DFT results

A chlorine-for-phosphorus substitution in chalcopyrite-type ZnSiP2 (1 in 16) was studied in PBEsol+D3 (remark: doubtful: it includes the strain energy of another functional's geometry), where its substitutional energy equals 1.23 eV. A tantalum-for-niobium substitution in Cs2 F5 Na1 Nb1 O1 (I4mm) (1 in 4) was studied in WC (remark: doubtful: it includes the strain energy of another functional's geometry), where its substitutional energy equals -0.05 eV. Pd substituting for Co in Mn2CoB2 (Cmmm) (1 in 6) was studied in SevenNet-0 (machine-learned potential), where its substitutional energy equals 0.16 eV. Within HSE, S substituting for O (site 2 of 10) in TaNb3O10 (P1) (1 in 20) (remark: doubtful: it includes the strain energy of another functional's geometry) is found to have a substitutional energy of 4.19 eV. A phosphorus-for-selenium substitution in In1 Ni3 Se2 Sn1 (R-3m) (1 in 8) was studied in MACE-MPA-0 (machine-learned potential), where its substitutional energy equals 0.06 eV. Within PET-OMat-S (machine-learned potential), a boron-for-carbon substitution (next to 2 Nb, 3 Ta and 1 Ti) in C6 Nb2 Ta3 Ti1 (P-1) (1 in 12) is found to have a substitutional energy of 0.08 eV. Ni substituting for Co in Mn2CoAl (P4mm) (1 in 8) was studied in GGA-PBEsol (remark: doubtful), where its substitutional energy equals 0.04 eV. Within GGA-PBEsol, a strontium-for-niobium substitution (site 1 of 3) in Nb5 Si3 (Fmmm) (1 in 20) is found to have a substitutional energy of 4.91 eV. Within DFT-LDA, an arsenic-for-nitrogen substitution in In6 N1 P5 (P3m1) (1 in 4) (remark: doubtful: it includes the strain energy of another functional's geometry) is found to have a substitutional energy of -1.41 eV. Within r²SCAN, Ti substituting for Mg in MgAl2O4 spinel (Fd-3m) (1 in 8) is found to have a substitutional energy of 2.51 eV. Mn substituting for Al in γ′-Ni3Al (Pm-3m) (1 in 8) was studied in r²SCAN, where its substitutional energy equals 1.06 eV. Within vdW-DF-cx, a lead-for-molybdenum substitution (6-fold site) in ordered W0.5Mo4.5Ge3 (C2) (1 in 18) (remark: doubtful: it includes the strain energy of another functional's geometry) is found to have a substitutional energy of 4.30 eV.